First-principles data

| compound | case | method | remark | log10 of the uptake rate on Cu(111) over that on SiOCH (150 °C) | log10 of the uptake rate on Cu(111) over that on SiOCH (250 °C) | log10 of the uptake rate on Cu(111) over that on SiOCH (350 °C) |
|---|---|---|---|---|---|---|
| bare Cu(111) versus methylated amorphous SiO2 (a model of SiOCH), with 2.8 Si-CH3 and 1.4 OH per nm² | initial uptake of bis(cyclopentadienyl)ruthenium after the inhibitor bis(dimethylamino)dimethylsilane (100 Pa; a full layer wherever it stays), precursor at 10 Pa | transition-state theory on r2SCAN+rVV10 (no better than guessing on published processes) | this method missed its lab check on sticking probabilities; first steps on ideal surfaces, not a film's selectivity; one patch of a glass that a learned potential made; the slab may have a lower form; this approach missed its lab check on selectivity; uptake on Cu(111) may be too high | 24.7 | 19.2 | 15.5 |